{"compound": "rhombohedral perovskite LAO", "system": "strontium-on-lanthanum substitution, ground-state configuration in each charge state", "method": "HSE06", "remark": "rough, as the host's stress is far from linear; not checked against measurements", "pressure coefficient of the transition level's height above the valence band (+1/0) [meV/GPa]": -5, "pressure coefficient of the transition level's depth below the conduction band (+1/0) [meV/GPa]": -4}
{"compound": "single Mn adatom on single-layer WS₂ with its in-plane lattice constant expanded by 1.5% in both directions", "method": "transition-state theory on r2SCAN+rVV10", "remark": "this method missed its lab check on barriers; may depend on the cell and k-mesh; functionals disagree on its spin", "rate per path of hopping in the easiest direction (25 °C) [s⁻¹]": 2.3e+09, "rate per path of hopping in the easiest direction (100 °C) [s⁻¹]": 1.1e+10, "rate per path of hopping in the easiest direction (250 °C) [s⁻¹]": 6.3e+10, "rate per path of hopping in the easiest direction (400 °C) [s⁻¹]": 1.7e+11}
{"compound": "the reaction Si3H8* → SiH3SiHSiH3* + H* on Si-terminated tetragonal WSi2(112) precovered with 12.9 O per nm²", "system": "1.24 nm² cell", "method": "optB88-vdW//rev-vdW-DF2", "remark": "the same calculation in rev-vdW-DF2 missed its lab check on clean surfaces' barriers; the surface itself rearranges; it may split as it lands; may include a further rebuilding of the surface", "activation barrier from the adsorbed reactant [eV]": 1.28}
{"compound": "reaction Ni(tmeda)Cl2* → NiCl2* + tmeda* on Al/Ni-terminated NiAl(110) precovered with 3.0 CH3CH(CH2)CH3 per nm²", "system": "1.64 nm² cell, tmeda: tetramethylethylenediamine", "method": "harmonic transition-state theory on RPBE//rev-vdW-DF2", "remark": "the path may rise further; any barrier to entering the layer is left out; only an estimate, as no saddle converged; may be too fast, as any rise to the separated fragments isn't counted; may be bound too weakly, as this method favours another spin", "log10 of the reaction probability per collision from the gas (300 °C, if the layer doesn't block it)": -23.4}
{"compound": "amorphous In-Ga-Zn oxide (In:Ga:Zn = 2:1:3)", "system": "O atom (bonded to 1 Ga and 2 Zn at 1.80 to 1.92 Å), defect-free, quenched sample 7", "method": "LAK on r2SCAN geometries", "remark": "such values missed their lab check; a learned potential made the glass", "quadrupole coupling C_Q of ¹⁷O [MHz]": 4.84}
{"compound": "aqueous GaF₂(H₂O)-OGa(OH)₂(H₂O) + F⁻ reaction (Ga–O cleavage, Ga₂O₃ cluster model)", "system": "3 added explicit waters, c(etchant) = 1 mol/L, via initial addition of the new group to the metal", "method": "ωB97M-V/C-PCM//B3LYP-D4", "remark": "this method missed its lab check; the change with temperature is unreliable; the metal has fewer neighbors than in many solids, so may react far more easily than its film; the metal may hold too few waters; ωB97M-V's barriers on metals are below measured ones; forms with a further bridge, which can be much lower, were left out", "log10 of the Eyring rate per bond in s⁻¹ (80 °C, 1 mol/L of etchant)": 6.5}
{"compound": "hexagonal lanthana", "system": "carbon-on-lanthanum substitution, spin magnetic moments of 1 and 0 μB in charge states 0 and -1, respectively, metastable in charge state 0", "method": "r2SCAN", "remark": "it has rearranged away from the named sites; one charge is never the lowest (negative U)", "mass-weighted displacement ΔQ between the charge states (0/-1) [amu^½ Å]": 5.50, "largest displacement of an atom between the charge states (0/-1) [Å]": 0.88}
{"compound": "aqueous cleavage of the Si-As bond of SiH2(OH)-AsH2 (a cluster model of arsenic-doped silicon) by F⁻ with NH4⁺", "system": "extra explicit H2O: 3, etchant: 1 mol/L, preassociated, mechanism: associative", "method": "r2SCAN-D4/SMD//B3LYP-D4", "remark": "this method missed its lab check", "Gibbs energy of the reactant complex relative to the separated reactants (25 °C) [kJ/mol]": 14.8, "Gibbs energy of the first transition state relative to the separated reactants (Si-F forms, 25 °C) [kJ/mol]": 38.5, "Gibbs energy of the first intermediate relative to the separated reactants (adduct, 25 °C) [kJ/mol]": 29.2, "Gibbs energy of the second transition state relative to the separated reactants (Si-As breaks, 25 °C) [kJ/mol]": 34.9, "Gibbs energy of the second intermediate relative to the separated reactants (with the bond broken and a new group on the center, 25 °C) [kJ/mol]": 19.7, "Gibbs energy of the third transition state relative to the separated reactants (H transfer, 25 °C) [kJ/mol]": 14.8}
{"compound": "α-cristobalite SiO₂(101) surface with 4.9 single silanol groups per nm²", "system": "band of the O-H stretch of weakly hydrogen-bonded OH bonded to Si (3 modes per cell) at the reacting site after the step O-SiMe3* + WF6 → O-WF5* + SiMe3F (earlier: SiMe3(NMe2) binds at O-H and loses NMe2 as HNMe2), cell area 1.6 nm²", "method": "rev-vdW-DF2", "remark": "such values missed their lab check in r2SCAN+rVV10; the product may have lower forms", "harmonic wavenumber (intensity-weighted mean) [cm-1]": 3619}
{"compound": "CuInP2S6-type monolayer of CuBiP2Se6 in its polar form", "system": "polar state with its dipole up, applied field given as D/ε0, vertical, positive upward, ions clamped", "method": "HSE06 on r2SCAN+rVV10 geometries", "remark": "not checked against measurements", "computed band gap at -2 V/nm [eV]": 2.227, "computed band gap at 0 V/nm [eV]": 2.241, "computed band gap at 2 V/nm [eV]": 2.254}
{"compound": "β-Si3N4", "space_group": "P63/m", "system": "Si on N's site next to interstitial H, on the N site with 3 Si neighbours at a mean 1.74 Å, net spin 1 μB at charge +1 and 0 μB at charge 0", "method": "HISS", "remark": "one charge is never the lowest (negative U); such values missed their lab check", "emission width at 0 K (electron capture at charge +1) [eV]": 0.61}
{"compound": "bare anatase TiO2(101)", "system": "ordered monolayer of the carboxylic acid C13H23F3O2 (R-COOH → RCOO* + H*, R = 12,12,12-trifluorododecyl, H* on a surface anion)", "method": "BEEF-vdW on rev-vdW-DF2 geometries", "remark": "this kind of calculation missed its lab check; at one density or more, protons moved, so the layer isn't quite the equation's product", "packing density with the lowest energy per molecule (out of 2.58, 3.45 and 3.88) [molecules/nm²]": 3.45}
{"compound": "amorphous InGaZnO4 with 6.9 OH per nm²", "system": "C atom (in C5H8InO3; bonded to 3 H and C; one of 2 alike) of the adsorbed product of the step O-In(acac)2* + H2O → O-In(OH)(acac)* + Hacac (earlier: In(acac)3 binds at O-H and loses acac as Hacac), coverage 0.86 per nm²", "method": "r2SCAN ΔSCF on r2SCAN+rVV10 geometries", "remark": "not checked against measurements; one small patch, and a learned potential made the glass; the surface is metastable, as it has a lower form; the product may have lower forms", "core-level C 1s binding-energy shift (relative to C bonded to 3 H and C in gaseous In(acac)3) [eV]": -1.16, "initial-state part of the C 1s shift (relative to C bonded to 3 H and C in gaseous In(acac)3) [eV]": -0.24, "final-state (screening) part of the C 1s shift (relative to C bonded to 3 H and C in gaseous In(acac)3) [eV]": -0.92}
{"compound": "monoclinic (P21/c) HfO2 with C on 1.56% of the anion sites and compensating vacancies on 1.56% of the O sites", "system": "stress-free, Hf32CO62 cell", "method": "HSE06", "remark": "not checked against measurements", "mean optical permittivity": 4.36}
{"compound": "cubic RuAl (ruthenium aluminide)", "space_group": "Pm3̄m, cubic", "system": "random substitution of aluminum by gallium, Al-site fraction 50%, overall site fraction 25.0/100, no phonons, direction-averaged", "method": "r2SCAN + Kubo-Greenwood on PBEsol geometries", "residual resistivity [μΩ cm]": 4.5, "residual resistivity per defect concentration [μΩ cm per % of sites]": 0.18}
{"compound": "Ge(111), with one H on each top Ge atom", "system": "etch step (*Ge)GeH2(OH) → *GeH + GeH(OH)(g) (GeH(OH) leaving), 1.25 nm² cell", "method": "r2SCAN+rVV10", "remark": "this method missed its lab check on barriers", "activation barrier [eV]": 1.62, "overall barrier (largest rise from any state to a later one, desorption included) [eV]": 1.66}